Calculated properties

Calculations on a 5-atom Nb cluster on bare β-Si3N4(0001) (lowest form found, unreacted with the surface) with r2SCAN+rVV10 (remark: this method missed its lab check; the surface is metastable, as it has a lower form; the flat form isn't level) yield an E_f/atom, referenced to the bulk metal of 0.21 eV and a cohesive energy per atom of the adsorbed cluster, including its bonding to the surface, vs. free atoms (positive = bound) of 6.55 eV.